DFT (r2SCAN) gives MgZn3SeTe3 (space group Pmm2, orthorhombic) a static dielectric constant of 9.5.

DFT-PBEsol predicts that Sr2CaIn3Bi6 (space group C2/m) (+4.5% shear strain between [001] and [010]) has a lowest optical phonon at the zone centre (negative if imaginary) of 28.36 cm⁻¹.

MACE-MPA-0 (machine-learned potential) gives In2Al2PSb3 (space group Pmm2) a bulk modulus of 51 GPa.

AM05 gives TiPt5 (space group Cmmm, orthorhombic) a density of states within about 0.2 eV of the Fermi level of 0.836 states/eV per atom.

OFR2 predicts that AgGaSTe (space group Cc, monoclinic) has a volume of 25.1 Å³/atom.

DFT-PBEsol gives CaHg2Cd2S5 (space group Imm2, orthorhombic) a hole mass (harmonic mean over directions) of 0.830 m_e, a shear modulus (Hill average) of 8.51 GPa, a Young's modulus (Hill average) of 24.30 GPa, a Poisson's ratio (Hill average) of 0.428 and a longitudinal speed of sound in a polycrystal of 3.572 km/s.

DFT-PBEsol predicts that CaMg5Se6 (space group C2/m, monoclinic) (at a pressure of 2 GPa) has a lowest optical phonon at the zone centre (negative if imaginary) of 100.1 cm⁻¹, a mean electronic relative permittivity of 6.598 and a long-wavelength refractive index (mean over directions) of 2.569.

SevenNet-l3i5 (machine-learned potential) predicts that GaAl4N5 (space group I-4, tetragonal) has a volume of 10.8 Å³/atom.

hybrid DFT (HSE06) predicts that B7P2As3Sb2 (space group R3m, rhombohedral) has a formation energy of 0.00 eV/atom.

DFT-PBEsol predicts that LiNaNb2O6 (space group Pmm2, orthorhombic) (remark: without LO-TO splitting) has a highest zone-center phonon frequency of 850 cm-1.

hybrid DFT (HSE06) gives LaIrH6 (space group R-3m, rhombohedral) ((11-20)-plane biaxial strain: +1.2%) a calculated band gap of 3.44 eV.

PET-OMAD-S (machine-learned potential) gives Ti4TaV3Mn2 (space group Amm2, orthorhombic) ([100] axis strained uniaxially by +1%) (remark: without LO-TO splitting) a highest zone-center phonon frequency of 297 cm-1.